| Compound | Space group | Case | Theory | Result | experimental value |
|---|---|---|---|---|---|
| Al1 Cu1 O6 Ti2 | R3, rhombohedral | biaxially strained by -2.25% in the (0001) plane | DFT (r2SCAN) | lowest optical-branch frequency at the BZ center (negative for an imaginary mode) 104.3 1/cm | - |
| BN | Fmm2 | -1.5% biaxial strain in the (010) plane | DFT (LDA) | lowest optical-branch frequency at the BZ center (negative for an imaginary mode) 743.9 1/cm | - |
| Al2 Co1 Nb1 | P4/mmm, tetragonal | - | PET-OMat-S (machine-learned potential) | lowest optical-branch frequency at the BZ center (negative for an imaginary mode) 123.4 1/cm | - |
| wurtzite BeO | P63mc | -1.5% uniaxial strain along [0001] | DFT-PBEsol | lowest optical-branch frequency at the BZ center (negative for an imaginary mode) 327.8 1/cm; orientationally averaged electronic relative permittivity εr,∞ 3.120 | unstrained BeO (P63mc): electronic permittivity = 2.95 (square of refractive index) |